| Compound | Space group | System | Method | Formation energy from the elements [eV per atom] |
|---|---|---|---|---|
| orthorhombic CsSrFe3O6 | Pca21 | - | r2SCAN+U | -2.03 |
| monoclinic MgNiFeSnSe4 | Pm | - | r2SCAN+rVV10 | -0.60 |
| triclinic KTiCd5 | P-1 | - | r2SCAN meta-GGA | -0.06 |
| tetragonal SrCaCrTiO6 | P42/n | - | r2SCAN+U | -3.04 |
| monoclinic Cs5Ca10Br2Cl2F21 | C2 | - | GGA-PBEsol | -3.45 |
| chalcopyrite BeSiAs2 | - | - | r2SCAN+rVV10 | -0.30 |
| cubic TiCo2Zn | Fm-3m | nonmagnetic calculation | r2SCAN meta-GGA | -0.27 |
| triclinic In2SnO5 | P-1 | - | r2SCAN+rVV10 | -1.86 |
| CuSnP | P-3m1 | - | r2SCAN+rVV10 | -0.03 |
| orthorhombic TiAg5Hg | Pmma | - | r2SCAN meta-GGA | -0.02 |
| LaYNiS5 | P21/m | - | r2SCAN+rVV10 | -1.54 |
| BaLa5Ga3 | I4/mmm | - | r2SCAN meta-GGA | -0.39 |
| hexagonal LiMnPd2 | P-6m2 | - | r2SCAN meta-GGA | -0.35 |
| orthorhombic LaNbF7 | Pmmm | - | r2SCAN+rVV10 | -3.72 |
| monoclinic Mo9Ge | C2/m | - | GGA-PBEsol | -0.03 |
| rhombohedral NaTi(CN2)2 | R-3m | - | r2SCAN meta-GGA | -0.57 |
| Co3Ag3Sb4 | Pm | - | r2SCAN+rVV10 | 0.03 |
| rhombohedral FeMo3O6 | R3 | - | r2SCAN+U | -1.86 |
| hexagonal SrFe12O19 | P63/mmc | - | r2SCAN+U | -1.80 |
| monoclinic ZnNi2GeO5 | C2/c | - | r2SCAN+U | -1.57 |
| orthorhombic ZrNiCu2 | Pmc21 | - | r2SCAN meta-GGA | -0.23 |
| orthorhombic ZnInGeN3 | Pna21 | - | r2SCAN meta-GGA | -0.22 |
| Cu3PdO4 | Pmmm | - | r2SCAN+U | -0.77 |
| monoclinic GdNbSiN4 | Cc | - | r2SCAN meta-GGA | -1.36 |